## NaMgPSO3·9H2O in P21, monoclinic
r²SCAN+rVV10 results
shear modulus: 11.6 GPa
Young's modulus: 31.3 GPa
Poisson ratio: 0.35
density: 1.74 g/cm³
hydrostatic bulk modulus: 34.6 GPa
universal anisotropy index: 0.33

## MnCoPt6 in P4/mmm
r²SCAN results
plasma frequency: 4.82 eV
rms Fermi velocity: 3.99 ×10⁵ m/s
resistivity times mean free path: 9.04 ×10⁻¹⁶ Ω m²
lowest plasma frequency: 4.33 eV
highest plasma frequency: 5.04 eV
resistivity times mean free path along best axis: 8.42 ×10⁻¹⁶ Ω m²

## Fe2NiCuN in P4/mmm, tetragonal
r²SCAN results
site moments (Fe): 2.57 μB
site moments (Ni): 0.34 μB
site moments (Cu): 0.06 μB
site moments (N): 0.05 μB

## ZrCoRhAl in F-43m, cubic
r²SCAN results
net magnetic moment: 0.00 μB per atom

## SrScAu in P4/nmm, tetragonal
r²SCAN results
mean Bader charge (Sr): 1.27 e
mean Bader charge (Sc): 1.43 e
mean Bader charge (Au): -2.71 e

## CaCd2 in Imma
r²SCAN results
interband ε2 (0.5 eV): 40
interband ε2 (0.75 eV): 37
interband ε2 (1 eV): 27
interband ε2 (1.25 eV): 29
interband ε2 (1.5 eV): 30
interband ε2 (2 eV): 12

## Sr2Ag2Zn3 in C2/m, monoclinic
r²SCAN results
remark: metallic, and in good metals electrons carry most of the heat
bulk over shear modulus: 2.30
longitudinal sound speed: 3.26 km/s
transverse sound speed: 1.71 km/s
mean sound speed: 1.91 km/s
Debye temperature: 196 K
minimum lattice thermal conductivity: 0.44 W/(m K)

## VNi2 in Cmcm, orthorhombic
r²SCAN results
shear modulus: 90.1 GPa
Young's modulus: 238 GPa
Poisson ratio: 0.32
density: 8.29 g/cm³
hydrostatic bulk modulus: 223 GPa
universal anisotropy index: 1.2

## Sc4AsTe4 in C2/m, monoclinic
r²SCAN+rVV10 results
states at the Fermi level: 0.30 per eV per atom

## VFeRhGa in F-43m, cubic
r²SCAN+SOC results
magnetic anisotropy constant: -0.50 MJ/m³
magnetic anisotropy energy: -0.16 meV per magnetic atom

## LaRu2GeP in I4mm, tetragonal
r²SCAN results
remark: metallic, and in good metals electrons carry most of the heat
electronic thermal conductivity by Wiedemann Franz at 300 K: 26 W/(m K)
bulk over shear modulus: 1.55
longitudinal sound speed: 5.34 km/s
transverse sound speed: 3.14 km/s
mean sound speed: 3.48 km/s
Debye temperature: 396 K
minimum lattice thermal conductivity: 0.94 W/(m K)

## La3Mg4Ge4 in Immm
r²SCAN results
states at the Fermi level: 0.29 per eV per atom

## NbVSn in I4mm
r²SCAN results
sizes of spin moments (with spin-orbit coupling, Nb): 0.29 μB
sizes of spin moments (with spin-orbit coupling, V): 0.65 μB
net spin moment (with spin-orbit coupling): 0.26 μB per formula unit

## C9H6FNO3S in P-1
r²SCAN+rVV10 results
hole mass (at 3° from b): 2.6 m_e
hole mass (at 8° from a): 9.4 m_e
hole mass (at 5° from the normal to the ab plane): 43 m_e

## TlYSi2O6 in C2/c
r²SCAN results
formation energy: -2.92 eV per atom

## K3Sm(PO4)2 in P21/m, monoclinic
r²SCAN results
mean Bader basin volume (K): 18.0 Å³
mean Bader basin volume (Sm): 15.1 Å³
mean Bader basin volume (P): 2.8 Å³
mean Bader basin volume (O): 15.4 Å³